Calculated properties

Compound; Space group; Method; Lowest q = 0 optical phonon frequency ν_opt (minus sign if imaginary) [cm-1]
trigonal SrGdZn₂Ga₂; P-3m1, trigonal; GGA-PBEsol; 80.21